Computed values

formula & system & functional & remark & ²H C_Q [MHz] & η$_Q$ \\
\hline
low-density a-InGaZnO$_4$ (ρ = 5.24 g/cm³) & H atom (of a hydroxyl; nearest O at 0.964 and 2.40 Å; its O has In at 2.11 Å (which has 4 O), In at 2.13 Å (5 O)) at an O vacancy holding two H (charge +2; as one H on metal and a hydroxyl; the missing O was bonded to 2 In and 2 Zn; nearest metals In at 2.0 Å, In at 2.2 Å, Zn at 2.2 Å, Zn at 2.3 Å and Ga at 3.4 Å) & r2SCAN & such values missed their lab check, which had only other elements; a learned potential made the glass & 0.310 & 0.03 \\